DFT results

At the HISS level, oxygen vacancy near the a-HfO2/a-Al2O3 interface (at a depth of 1.7 Å in amorphous HfO2 from interface 2, with 1 Al and 2 Hf nearest neighbors) (remark: one site in one model; the glass itself may hold the carrier; not converged with the cell's size; the same calculation in HSE06 missed its lab check) shows an ε(0/-1) − E_VBM, a-HfO2 of 5.49 eV. At the r²SCAN level, H interstitial near the amorphous HfO2/amorphous SiO2 interface (depth of 3.8 Å in amorphous HfO2 from interface 1, 1 O neighbor(s) in charge state +1, 3 Hf neighbor(s) in charge state -1) (remark: one site in one model; one charge is only metastable; the same calculation in HSE06 missed its lab check) shows an ε(+1/0) − E_VBM, a-HfO2 of 5.08 eV.